When Sr3NbTi2O9 (space group P4/mmm) (-4.5% biaxial strain in the (001) plane, other dimensions held) is calculated with PBE, the energy relative to the unstrained cell is 78.52 meV/atom and the mean in-plane stress, positive in tension is -24.69 GPa.